Crystal; Functional; Remark; Result
ScAl3(100) [Pm-3m] contact on BeO(11-20) [P63mc]; r2SCAN+rVV10 with HSE06 band edges; this method failed a lab check: a barrier's change between two metals on one substrate; "barrier height Φ_Bn 4.31 eV; barrier height Φ_Bp 5.29 eV"
Ti3Al(0001) [P63/mmc] contact on Si2N2O(010) [Cmc21]; r2SCAN+rVV10 with HSE06 band edges; this method failed a lab check: a barrier's change between two metals on one substrate; "barrier height Φ_Bn 3.23 eV; barrier height Φ_Bp 3.42 eV"
Fm-3m Au(111) on Pmc21 ScAlN2(100) [wurtzite (11-20)]; r2SCAN+rVV10 with HSE06 band edges; this method failed a lab check: a barrier's change between two metals on one substrate; "barrier height Φ_Bn 2.90 eV; barrier height Φ_Bp 1.31 eV"
RuO2(110) [P42/mnm] contact on LaSF(001) [P4/nmm]; r2SCAN+rVV10 with HSE06 band edges; this method failed a lab check: a barrier's change between two metals on one substrate; "barrier height Φ_Bn 0.983 eV; barrier height Φ_Bp 1.37 eV"
Zr3Al3C5(0001) [P63/mmc] contact on Al2O3(100) [C2/m]; r2SCAN+rVV10 with HSE06 band edges; this method failed a lab check: a barrier's change between two metals on one substrate; "barrier height Φ_Bn 0.753 eV; barrier height Φ_Bp 5.89 eV"
Mo2B(001) [I4/mcm] contact on GaP(100) [F-43m]; r2SCAN+rVV10 with HSE06 band edges; this method failed a lab check: a barrier's change between two metals on one substrate; "barrier height Φ_Bn 1.58 eV; barrier height Φ_Bp 0.634 eV"
CoGe(100) [C2/m] contact on SiC(110) [F-43m]; r2SCAN+rVV10 with HSE06 band edges; this method failed a lab check: a barrier's change between two metals on one substrate; "barrier height Φ_Bn 0.493 eV; barrier height Φ_Bp 1.73 eV"
single-layer SnS2 contacted by Tl(0001); r2SCAN+rVV10 with HSE06 band edges; this method failed a lab check: a barrier's change between two contacts, against spectra; "barrier height Φ_Bn 0.158 eV; barrier height Φ_Bp 2.31 eV"
Ta3B2(100) [P4/mbm] contact on SrCO3(001) [Pnma]; r2SCAN+rVV10 with HSE06 band edges; this method failed a lab check: a barrier's change between two metals on one substrate; "barrier height Φ_Bn 1.49 eV; barrier height Φ_Bp 4.92 eV"
Cu(100) [Fm-3m] contact on XeIF7(001) [I4/m]; r2SCAN+rVV10 with HSE06 band edges; this method failed a lab check: a barrier's change between two metals on one substrate; "barrier height Φ_Bn 1.30 eV; barrier height Φ_Bp 3.39 eV"
Mo3Si(111) [Pm-3n] contact on BaMg2P2(0001) [P-3m1]; r2SCAN+rVV10 with HSE06 band edges; this method failed a lab check: a barrier's change between two metals on one substrate; "barrier height Φ_Bn 0.344 eV; barrier height Φ_Bp 1.41 eV"
C(0001) [P63/mmc] contact on Rb2S(110) [Fm-3m], coincidence cell 3; r2SCAN+rVV10 with HSE06 band edges; this method failed a lab check: a barrier's change between two metals on one substrate; "barrier height Φ_Bn 2.22 eV; barrier height Φ_Bp 0.739 eV"
Rh/Cd2SeTe(110) stack; r2SCAN with HSE06 band edges; "this method failed a lab check: a barrier's change between two contacts on one III–V crystal; this method failed a lab check: a barrier's change between two nitrides or other such compounds on Si or Ge"; "barrier height Φ_Bn -0.150 eV; barrier height Φ_Bp 1.25 eV"
Au(100) [Fm-3m] contact on KCuO2(010) [Cmcm]; r2SCAN+rVV10 with HSE06 band edges; this method failed a lab check: a barrier's change between two metals on one substrate; "barrier height Φ_Bn 1.67 eV; barrier height Φ_Bp 1.27 eV"
Al(111) [Fm-3m] contact on SrMoO4(112) [I41/a], coincidence cell 3; r2SCAN+rVV10 with HSE06 band edges; this method failed a lab check: a barrier's change between two metals on one substrate; "barrier height Φ_Bn 0.409 eV; barrier height Φ_Bp 4.77 eV"
single-layer GeSe contacted by Pt3Sn(111); r2SCAN+rVV10 with HSE06 band edges; "the sheet didn't stay whole; this method failed a lab check: a barrier's change between two contacts, against spectra"; "barrier height Φ_Bn 1.23 eV; barrier height Φ_Bp 0.643 eV"
Ga(111) [Cmce] contact on AlF3(11-20) [R-3c]; r2SCAN+rVV10 with HSE06 band edges; this method failed a lab check: a barrier's change between two metals on one substrate; "barrier height Φ_Bn 2.43 eV; barrier height Φ_Bp 8.32 eV"
Cr(110) coating on HfO2(111) (baddeleyite type); r2SCAN+rVV10 with HSE06 band edges; -; barrier height Φ_Bn 1.38 eV
4H-SiC with an AlYO3 overlayer; r2SCAN with hybrid band edges; "a learned potential made the glass; this method failed a lab check: barrier for electrons"; electron barrier height 0.701 eV
Sb(0001) on CaSnO3(001) (orthorhombic perovskite structure); r2SCAN+rVV10 with HSE06 band edges; -; barrier height Φ_Bn 0.819 eV
Cu(100) [Fm-3m] contact on BaSnO3(100) [Pm-3m]; r2SCAN+rVV10 with HSE06 band edges; this method failed a lab check: a barrier's change between two metals on one substrate; "barrier height Φ_Bn -0.412 eV; barrier height Φ_Bp 3.00 eV"
TiC(100) [Fm-3m] contact on AlGaAs2(100) [P-4m2] [zincblende (110)]; r2SCAN+rVV10 with HSE06 band edges; this method failed a lab check: a barrier's change between two metals on one substrate; "barrier height Φ_Bn 0.635 eV; barrier height Φ_Bp 1.12 eV"
Fm-3m Au(111) on Fm-3m K2SiF6(111); r2SCAN+rVV10 with HSE06 band edges; this method failed a lab check: a barrier's change between two metals on one substrate; "barrier height Φ_Bn 5.38 eV; barrier height Φ_Bp 4.82 eV"
NbN(100) [Fm-3m] contact on Si3N4(10-10) [P31c]; r2SCAN+rVV10 with HSE06 band edges; this method failed a lab check: a barrier's change between two metals on one substrate; "barrier height Φ_Bn 3.03 eV; barrier height Φ_Bp 3.11 eV"